Calculated properties

r²SCAN run on YMn2GaZr2N6 in #8 finished: largest atomic moment = 3.63 μB, magnetisation = 0.00 T, lead of parallel spins over the best other order = -209 meV per magnetic atom
r²SCAN run on tongbaite (Cr3C2) finished: largest atomic moment = 1.64 μB, magnetisation = 0.00 T, size of the spin polarisation at Fermi level = 0.00 %